r2SCAN+rVV10 run on Th₃C₂O in Immm finished: shear modulus = 85 GPa, Young's modulus = 217 GPa
r2SCAN meta-GGA run on TaVC in P3m1 finished: magnetic moment = 0.0 μB/atom
anisotropic Eliashberg theory in r2SCAN run on Sc₃NiSi₃ in C2/m finished: superconducting temperature by anisotropic Eliashberg theory in r2SCAN, with any correction for spin-orbit coupling = 0.0 K
HSE06+D3 run on Dy₂GeI₂ in R3̄m (remark: 4f levels left out) finished: computed band gap = 0.4 eV